Q: What does HSE06 give for osmium replacing aluminum in wurtzite aluminum nitride (charge +3, spin 1, about C3v symmetry, nucleus: Os with 4 N at 1.86 to 1.90 Å, part of the defect and with the most spin) (remark: transition-metal guests' couplings missed their lab check; the orbital term is left out, and may be large; the isotropic part lacks core polarization; in a test radical the isotropic part was over 25% off the all-electron value)?
A: The axial ¹⁸⁹Os hyperfine coupling b (A∥ = a + 2b) is 14.9 MHz.

Task: estimate the rev-vdW-DF2 result for cyclo[CH(CH₃)CH₂CH₂CH₂CH₂]* on Rh(100).
Answer: zero-point energy change on adsorption -0.09 eV, net Bader charge on the adsorbate 0.03 e, work function change on adsorption (one adsorbate per 1.16 nm²) -0.64 eV and highest harmonic wavenumber of the adsorbate 2997 cm-1

Task: estimate the RPBE on r2SCAN+rVV10 geometries result for a shorted capacitor of polar (Pca21) Hf0.5Zr0.5O2 (001) between RuAl(110) electrodes (8 cation planes thick, ordered alloy, CsCl-type RuAl strained to fit the film, abrupt single-domain model, polarization counted from cubic fluorite, with 1 O added for each outermost cation at its top interface, at the top electrode) (remark: the same calculation in r2SCAN+rVV10 missed its lab check; an electrode reconstructed; includes any change in the interface's bonding).
Answer: change in the electron barrier on polarization switching (pointing away from the electrode minus toward it) 0.11 eV

Task: estimate the r2SCAN result for an O atom (bonded to 2 In and 2 Zn; 2.47 Å from the defect) at interstitial H (charge -1; as H on metal; nearest metals Zn at 1.6 Å, In at 1.9 Å, Zn at 2.1 Å, Zn at 2.6 Å and Zn at 3.2 Å) in amorphous In-Zn oxide (In:Zn = 1:2) (remark: such values missed their lab check; a learned potential made the glass; usually not the lowest form at this charge; the sign means little, as η is near 1).
Answer: quadrupole coupling C_Q of ¹⁷O -1.45 MHz and field-gradient asymmetry η 0.90

Task: estimate the r2SCAN with HSE06 band edges + a polaron self-interaction correction result for scandium replacing hafnium in hafnium orthosilicate [I4₁/amd, tetragonal] (remark: this method missed its lab check on levels).
Answer: zero phonon line (electron capture at charge 0) 6.32 eV, relaxation energy (electron capture at charge 0) 1.11 eV, mean phonon energy (electron capture at charge 0) 75 meV, lower bound on the Huang Rhys factor (electron capture at charge 0) 14.8, classical barrier to nonradiative capture (electron capture at charge 0) 6.11 eV and emission width at 300 K (electron capture at charge 0) 0.72 eV

Task: estimate the ωB97M-V/C-PCM//B3LYP-D4 result for the aqueous cleavage of the Si-N bond of SiF3-N(SiH3)2 (a cluster model of silicon nitride) by water (no further explicit waters, etchant at 1 mol/L, associative path) (remark: this method missed its lab check).
Answer: Gibbs energy of the product complex relative to the separated reactants (25 °C) -12.8 kJ/mol

Q: What does r2SCAN give for a near-interfacial As vacancy in the HfO₂/GaAs(001) heterostructure (Ga-terminated substrate) (distance into GaAs from interface 1 of 7.6 Å, interface 1 being the upper (001) face of GaAs with cation termination, against HfO₂, neighbours 4 Ga) (remark: one site in one model; a metastable level in HSE06; the same calculation in HSE06 missed its lab check)?
A: The transition level above valence band of GaAs (+1/0) is 0.41 eV and the transition level above valence band of GaAs (0/-1) is 0.35 eV.

Q: What does r2SCAN give for an Si atom dissolved interstitially in amorphous Ni₅₀Ta₅₀ (inserted into the largest voids, then relaxed, average over sites) (remark: not checked against measurements; a learned potential made the glass)?
A: The solution energy (against bulk Si) is -0.68 eV.

Q: What does r2SCAN on r2SCAN+rVV10 geometries give for a surface O atom (bonded to H and Ta, and to Al of the adsorbate; 0.8 Å below the adsorbate-free surface's top heavy atom) beside the adsorbed product of the step O-H* + O-AlMeCl* → (O)2AlCl* + CH4 (earlier: AlMe2Cl monomer binds at O-H and loses Me as CH4) on amorphous Ta₂O₅ with 4.7 OH groups/nm² (θ = 0.79 nm⁻²) (remark: one small patch, and a learned potential made the glass; the surface is metastable, as it has a lower form; the product may have lower forms)?
A: The Bader charge of O (ground state) is -1.40 e and the Bader charge of O (with the core hole, counting its charge) is -0.90 e.

Q: What does r2SCAN on HSE06 geometries give for Fe on Ga's site next to N on O's site in beta-Ga2O3 [C2/m] (charge +1, spin 5/2, on the Ga site with 6 O at a mean 2.00 Å and the O site with 3 Ga at a mean 1.87 Å, about Cs symmetry, nucleus: Fe with 5 O at 1.94 to 2.13 Å and 1 N at 2.09 Å, part of the defect and with the most spin)?
A: The net spin on the atom (in its Voronoi cell) is 4.158 electrons.

Q: What does r2SCAN give for an O atom (bonded to 1 In and 3 Zn at 2.02 to 2.30 Å) in amorphous In-Zn oxide (In:Zn = 1:5) (defect-free, quenched sample 3) (remark: such values missed their lab check; a learned potential made the glass; the sign means little, as η is near 1)?
A: The quadrupole coupling C_Q of ¹⁷O is -2.43 MHz and the field-gradient asymmetry η is 0.91.

Task: estimate the r2SCAN+rVV10 result for the reaction Si-C + HBr → Si-Br + H-C of one molecule with one Si-C bond in organosilicate glass (SiCOH) with 25% of its bridges as Si-CH₂-Si (Si₃₂C₁₆O₄₈H₃₂ model) (at one 1.87 Å bond picked for a low product, with the attacked Si bonded to 2 O and 2 C, and the leaving C to 2 H and 2 Si at angles of 103°, 114° and 116° to the bond, with the molecule beside it, before it reacts) (remark: the glass is a bond-switching model).
Answer: distance from the attacked Si to the leaving C 1.86 Å, distance from the attacked Si to the molecule's Br 4.09 Å, distance from the molecule's Br to the transferred H 1.44 Å and distance from the leaving C to the transferred H 4.43 Å

Task: estimate the harmonic transition-state theory on r2SCAN+rVV10//rev-vdW-DF2 result for *H₂O₂ → *OOH + *H over Ni(111) (remark: the same calculation in rev-vdW-DF2 missed its lab check on barriers; only an estimate, as no saddle converged; a reactant or product has no intact minimum; further bonds break past the saddle).
Answer: log10 of the forward rate constant in s⁻¹ (200 °C) 9.3, log10 of the forward rate constant in s⁻¹ (300 °C) 9.7, log10 of the forward rate constant in s⁻¹ (400 °C) 10.1 and log10 of the reaction probability per collision from the gas (300 °C) -0.1

Task: estimate the r2SCAN on HSE06 geometries result for Sn on Si's site next to interstitial Cu in alpha-quartz SiO2 [P3221] (charge 0, spin 1/2, about C1 symmetry, nucleus: O with 1 Si at 1.61 Å, 1 Cu at 2.05 Å and 1 Sn at 2.11 Å, 2.11 Å from the atom with the most spin) (remark: this charge is never the stable one; in a test radical the isotropic part was over 25% off the all-electron value).
Answer: isotropic ¹⁷O hyperfine coupling a -133 MHz and axial ¹⁷O hyperfine coupling b (A∥ = a + 2b) -25.2 MHz

Q: What does transition-state theory on HSE06-D3(BJ)//r2SCAN+rVV10 give for the reaction O-H* + Zr(OtBu)4 → O-Zr(OtBu)3* + tBuOH (first ligand exchange) on hydroxylated m-ZrO₂(1̄11) (4.5 bridging OH nm⁻²) (1.33 nm² surface cell) (remark: r2SCAN+rVV10 missed its lab check on barriers; the products lie above the transition state)?
A: The log10 of the rate constant of crossing the barrier in s⁻¹ (from the adsorbed state, 100 °C) is 2.6, the log10 of the rate constant of crossing the barrier in s⁻¹ (from the adsorbed state, 200 °C) is 4.7, the log10 of the rate constant of crossing the barrier in s⁻¹ (from the adsorbed state, 300 °C) is 6.0 and the log10 of the rate constant of crossing the barrier in s⁻¹ (from the adsorbed state, 400 °C) is 7.0.

Q: What does rev-vdW-DF2 give for Ni(CO)* dissociation to Ni* + CO* on the Si-terminated (111) surface of NiSi₂ with a precoverage of 10.4 Si per nm² (1.15 nm² surface supercell) (remark: this method puts whole depositions too far uphill)?
A: The reaction energy (each species adsorbed separately) is 1.22 eV.

Q: What does r2SCAN+rVV10 with HSE06 band edges give for interstitial titanium in cristobalite-like germanium diselenide [I4̄2d, tetragonal] (remark: a lower state may be missing; a charge may not be stable; such peaks were too low in GaN)?
A: The emission peak if radiative (electron capture at charge +2) is 1.06 eV.

Task: estimate the HISS result for antimony replacing yttrium in cubic yttrium(III) oxide [Ia3̄, cubic] (yttrium site having 6 oxygen neighbours, mean distance 2.28 Å, excess of spin-up over spin-down worth 0 μB at charge -2 and 1 μB at charge -3) (remark: it has rearranged away from the named sites; one charge is never the lowest (negative U); the host itself traps this carrier about as well; this method missed its lab check).
Answer: transition level above valence band (-2/-3) 6.13 eV and transition level below conduction band (-2/-3) 0.29 eV

Task: estimate the RPBE on r2SCAN geometries result for an extra Be atom in amorphous Ni60Nb40 (relaxed from the largest voids, mean over sites) (remark: not checked against measurements; a learned potential made the glass; other atoms move most in some hops).
Answer: solution energy at the easiest hop's saddle (against bulk Be) 0.70 eV

Task: estimate the LAK on r2SCAN geometries result for a Zn atom (bonded to 4 O; 2.79 Å from the defect) at interstitial H (charge -1; as H on metal; nearest metals Zn at 1.8 Å, Zn at 1.8 Å, Zn at 2.6 Å, Zn at 2.8 Å and Zn at 2.8 Å) in amorphous Ga-Zn-O with Ga:Zn = 1:5 (remark: such values missed their lab check; a learned potential made the glass; usually not the lowest form at this charge).
Answer: quadrupole coupling C_Q of ⁶⁷Zn -22.8 MHz

Task: estimate the HSE06 result for the oxygen vacancy (V_O) with adjacent aluminum-for-hafnium substitution (2 Al for 2 Hf) near the interface of amorphous In₂O₃ with amorphous HfO₂ (z = 2.0 Å into amorphous HfO₂, with z = 0 at interface 1) (remark: one site in one model; shallow levels aren't counted; the defect moves or rebonds away from this site; a nearby site is lower; a lower state of another sort isn't counted; includes a wider rearrangement of the stack).
Answer: stable charge with the Fermi level at the VBM of amorphous In2O3 2 e and stable charge with the Fermi level at the CBM of amorphous In2O3 0.00 e

Task: estimate the TASK result for interstitial O near the interface of Al2O3 on Al0.25Ga0.75N(0001) (0.5 Å into the Al0.25Ga0.75N from interface 1, the Ga face, (0001), of Al0.25Ga0.75N against Al2O3, bonded to 1 Al + 3 Ga at charge +2, bonded to 1 Al + 2 Ga at charge -2) (remark: one site in one model; includes a wider rearrangement of the stack; the defect moves or rebonds away from this site; its depth differs with its charge; the same calculation in HSE06 missed its lab check).
Answer: effective correlation energy U (charge 0) 1.79 eV and effective correlation energy U (charge -1) -0.04 eV

Q: What does optB88-vdW//rev-vdW-DF2 give for Si₂H₆ on the Si-terminated IrSi(011) surface (axes b < a < c) with a precoverage of 5.1 F per nm² (1.57 nm² surface supercell) (remark: the same calculation in rev-vdW-DF2 missed its lab check on clean surfaces; an adsorbed state may be short-lived; it may split as it lands)?
A: The adsorption energy (negative if bound) is -0.87 eV.

Q: What does r2SCAN+rVV10 with HSE06 band edges give for iodine replacing tellurium in CdMg₃Te₄ [P4̄3m, cubic] (atomically ordered alloy) (remark: a further charge may be stable; this method missed its lab check)?
A: The highest stable charge is 1 e and the lowest stable charge is -1 e.

Task: estimate the RPBE//rev-vdW-DF2 result for H scission step BH₂OC(CH₃)(CHC(CH₃)(O))* → BHOC(CH₃)(CHC(CH₃)(O))* + H* on the (111) facet of Mo (remark: a lower, chelated state may have been missed).
Answer: activation barrier from the adsorbed reactant 0.01 eV

Task: estimate the r2SCAN molecular dynamics result for one impact of a neutral 25 eV He atom on Si(100)-(2×1) with Cl-saturated dimers (1 Cl on each dimer Si) (incident along the surface normal, aim point 0.1 Å from the topmost Si, trajectory 0.75 Å from Cl (1.9 Å above the top) and 0.10 Å from a top Si, T = 0 K, depth measured down from the topmost host atom (negative above)) (remark: one trajectory, not a mean).
Answer: kinetic energy of the projectile (at 0.4 fs) 24.98 eV, kinetic energy of the projectile (at 2.2 fs) 24.72 eV, kinetic energy of the projectile (at 4.2 fs) 22.64 eV, kinetic energy of the projectile (at 6.3 fs) 14.14 eV, kinetic energy of the projectile (at 9 fs) 14.04 eV and kinetic energy of the projectile (at 11.2 fs) 19.73 eV

Task: estimate the optB88-vdW//rev-vdW-DF2 result for the reaction Mo((CH3)3CN)2(N(CH3)2)2* → Mo((CH3)3CN)2(N(CH3)2)* + N(CH3)2* on Si-terminated Mo5Si3(110) (remark: this method puts whole depositions too far uphill).
Answer: reaction energy (each species adsorbed separately) -1.28 eV

Task: estimate the r2SCAN+rVV10 on r2SCAN geometries result for the recoil ejection of H from the surface of aminated monoclinic HfO₂(001) with 3.8 bridging NH₂ and 3.8 bridging OH per nm² (H atom 1.39 Å below the topmost atom, with 1 H-O bond to the surface, recoil along the outward surface normal, 1.06 nm² cell, 0 K) (remark: not checked against measurements).
Answer: frozen-atom removal energy (to take neutral H far away with every atom frozen) 5.26 eV

Task: estimate the r2SCAN+rVV10 result for the short-circuited Ru(0001)/Pca2_1-HfO₂(111)/Ru(0001) heterostructure (6 cation planes thick, hcp Ru strained to fit the film, abrupt single-domain model, polarization counted from cubic fluorite, polarized from bottom to top, with one O vacancy just above cation plane 4 from the bottom (by its place in the cubic fluorite), on a site that is threefold in the bulk, one per 45 Å², neutral cell) (remark: not checked against measurements; the defect may be spread over several sites).
Answer: distance from the emptied site to the nearest O (after relaxation) 1.72 Å and distance from the emptied site to the nearest Hf (after relaxation) 2.07 Å

Task: estimate the RPBE//r2SCAN+rVV10 result for the reaction Ga* + Cl* + HBr(g) → GaBr* + HCl(g) at a top Ga atom (originally bonded to 3 N and 2 Cl) on GaN(0001) with Cl at three quarters of a monolayer relative to the top Ga layer (surface unit cell of 1.05 nm²) (remark: not checked against measurements; the polar slab has an unscreened field).
Answer: reaction energy of the ligand's uptake -0.17 eV

Task: estimate the ωB97M-V/SMD//B3LYP-D4 with no outer waters result for aqueous [MoO2(C2HO4)(C2H2O4)(C2O4)]⁻ (distorted octahedral, singlet, ligand bound by 4 carboxyl O, protonated at carboxyl O ×3; ligand, in any protonation state: oxalate).
Answer: HOMO energy -10.349 eV, LUMO energy (may be a diffuse state) -0.889 eV, continuum solvation energy -251.6 kJ/mol and dipole moment (about the center of mass) 15.01 D

Q: What does binary-encounter-Bethe (BEB) theory on G0W0 levels//ωB97X-D3(BJ) give for gaseous CHF=CH (name: 2-fluorovinyl radical) (remark: this method missed its lab check)?
A: The peak total electron-impact ionization cross section is 5.58 Å².